Calculations on a defect pair of an oxygen vacancy defect and substitutional germanium on the aluminum site in alpha-alumina (charge 0, spin 1/2, about C1 symmetry, nucleus: Al with 5 O at 1.85 to 1.97 Å, 2.91 Å from the atom with the most spin) with r2SCAN on HSE06 geometries (remark: the sign means little, as η is near 1) yield a quadrupole coupling constant CQ(²⁷Al) of 1.88 MHz.